Computed values

A substitutional Mo dopant in elemental silicon-I (charge -1, spin 1/2, about D2d symmetry, nucleus: Si with 3 Si at 2.35 to 2.36 Å and 1 Mo at 2.41 Å, 2.41 Å from the atom with the most spin, mean of 4 alike) was studied in DD-PBE0 on HSE06 geometries, where its Voronoi spin population of the atom equals 0.008 electrons.
The O interstitial next to B replacing C in 4H-carborundum (4H polytype, charge 0, spin 1/2, on the hexagonal site of C, about Cs symmetry, nucleus: Si with 4 C at 1.88 to 1.89 Å, 4.66 Å from the atom with the most spin) was studied in r2SCAN on HSE06 geometries (remark: this charge is never the stable one), where its Voronoi spin population of the atom equals 0.029 electrons.
Within PBEsol on HSE06 geometries, an O monovacancy next to an O monovacancy in hafnium dioxide (Pca2₁) (charge -1, spin 1/2, on the O site with 4 Hf at a mean 2.18 Å and the O site with 4 Hf at a mean 2.18 Å, about C1 symmetry, nucleus: Hf with 6 O at 2.03 to 2.20 Å, 3.32 Å from the atom with the most spin) (remark: this charge is never the stable one; the electron may be partly the host's own) is found to have a Voronoi spin population of the atom of 0.036 electrons.